Computed values

## orthorhombic SrZnO$_{2}$(100) with a tetragonal NaMgAs(001) overlayer
r2SCAN+rVV10 results
interface separation energy: 0.91 J/m2
minimum interfacial distance: 2.18 Å
interface dipole (ID): -0.10 eV

## cubic MgSe$_{2}$(100) with a stannite Cu$_{2}$CdGeTe$_{4}$(001) overlayer
r2SCAN+rVV10 results
interface separation energy: 0.65 J/m2
minimum interfacial distance: 2.37 Å
interface dipole (ID): -0.24 eV

## trigonal Se(10$\bar{1}$0) with a cubic Ir(111) overlayer
r2SCAN+rVV10 results
remark: this method failed a lab check: work of separation
interface separation energy: 2.46 J/m2

## Pm-3m LiTl(110) on R3m GeTe(11-20)
r2SCAN+rVV10 results
remark: this method failed a lab check: work of separation
interface separation energy: 0.89 J/m2

## Na(110)/LaScO$_{3}$(001) (orthorhombic perovskite type) stack
r2SCAN+rVV10 results
remark: this method failed a lab check: a work of adhesion's change between two substrates
work of interfacial separation per unit area: 0.64 J/m2
W$_{adh}$ (upper limit 2 × metal surface energy): 0.53 J/m2
contact angle: 0 deg

## C2/m CuAl(11-2) on Fm-3m BaF2(110)
r2SCAN+rVV10 results
remark: this method failed a lab check: work of separation
interface separation energy: 0.97 J/m2

## P63/mmc Hf2S(10-10) on C2/m Hf2Te(100)
r2SCAN+rVV10 results
interface separation energy: 1.67 J/m2
minimum interfacial distance: 2.42 Å
contact potential difference V$_{CPD}$: 0.32 eV

## rhombohedral AlF$_{3}$(01$\bar{1}$2) with a δ-NbN(100) overlayer
r2SCAN+rVV10 results
remark: this method failed a lab check: work of separation
interface separation energy: 0.55 J/m2

## I-43d Y2C3(110) on Pm-3n V3Si(110)
r2SCAN+rVV10 results
interface separation energy: 3.88 J/m2
minimum interfacial distance: 1.95 Å
contact potential difference V$_{CPD}$: -1.12 eV

## Li(110)/MgSiN$_{2}$(100) (β-NaFeO2 type) stack
r2SCAN+rVV10 results
remark: this method failed its lab check
work of interfacial separation per unit area: 1.62 J/m2
W$_{adh}$ (upper limit 2 × metal surface energy): 1.10 J/m2
contact angle: 0 deg

## fcc Cu(110) with a monoclinic TaSe$_{3}$(10$\bar{1}$) overlayer
r2SCAN+rVV10 results
interface separation energy: 1.07 J/m2
minimum interfacial distance: 2.28 Å
contact potential difference V$_{CPD}$: 0.71 eV

## Im-3m Ta(100) on I4/mmm NbGa3(112)
r2SCAN+rVV10 results
interface separation energy: 3.53 J/m2
minimum interfacial distance: 2.55 Å
contact potential difference V$_{CPD}$: -0.43 eV

## R-3m PdCoO2(0001) on Pm-3m YbPd(111)
r2SCAN+rVV10 results
interface separation energy: 4.49 J/m2
minimum interfacial distance: 2.21 Å
contact potential difference V$_{CPD}$: 5.33 eV

## I-42d AgAlS2(110) on R-3 CaSnF6(01-12)
r2SCAN+rVV10 results
interface separation energy: 0.56 J/m2
minimum interfacial distance: 1.79 Å
interface dipole (ID): 0.52 eV

## Co(0001)/BaF$_{2}$(110) (fluorite type) stack
r2SCAN+rVV10 results
remark: this method failed a lab check: a work of adhesion's change between two substrates
work of interfacial separation per unit area: 0.44 J/m2
W$_{adh}$ (upper limit 2 × metal surface energy): 0.44 J/m2
contact angle: 146 deg

## Ir(111)/CaF$_{2}$(111) (fluorite type) stack
r2SCAN+rVV10 results
remark: this method failed a lab check: a work of adhesion's change between two substrates
work of interfacial separation per unit area: 0.54 J/m2
W$_{adh}$ (upper limit 2 × metal surface energy): 0.54 J/m2
contact angle: 144 deg

## hexagonal YGa$_{2}$(0001) with a monoclinic Pt$_{6}$Si$_{5}$(001) overlayer
r2SCAN+rVV10 results
interface separation energy: 3.43 J/m2
minimum interfacial distance: 2.76 Å
contact potential difference V$_{CPD}$: 1.40 eV

## rhombohedral AlF$_{3}$(0001) with an orthorhombic SrCaGe(001) overlayer
r2SCAN+rVV10 results
interface separation energy: 1.64 J/m2
minimum interfacial distance: 2.30 Å
interface dipole (ID): -3.52 eV

## tetragonal ZrSiS(001) with a trigonal TiSe$_{2}$(0001) overlayer
r2SCAN+rVV10 results
interface separation energy: 0.32 J/m2
minimum interfacial distance: 3.42 Å
contact potential difference V$_{CPD}$: 0.61 eV

## orthorhombic SrGd$_{2}$O$_{4}$(100) with a trigonal BaZnO$_{2}$(10$\bar{1}$0) overlayer
r2SCAN+rVV10 results
interface separation energy: 1.49 J/m2
minimum interfacial distance: 1.93 Å
interface dipole (ID): 1.74 eV

## P4/mmm CoPt(001) on Pm-3m NbRh3(100)
r2SCAN+rVV10 results
interface separation energy: 5.75 J/m2
minimum interfacial distance: 2.76 Å
contact potential difference V$_{CPD}$: 0.33 eV

## tetragonal HfO$_{2}$(001) with a tetragonal Ti$_{5}$Te$_{4}$(110) overlayer
r2SCAN+rVV10 results
remark: this method failed a lab check: work of separation
interface separation energy: 0.99 J/m2

## orthorhombic SrGa$_{2}$Te$_{4}$(010) with a hexagonal ZnO(0001)A overlayer
r2SCAN+rVV10 results
interface separation energy: 1.05 J/m2
minimum interfacial distance: 2.37 Å
interface dipole (ID): 1.22 eV

## 1:2 ordered perovskite Ba$_{3}$MgNb$_{2}$O$_{9}$(11$\bar{2}$0) with a cubic Nb$_{3}$Ge(110) overlayer
r2SCAN+rVV10 results
remark: this method failed a lab check: work of separation
interface separation energy: 1.95 J/m2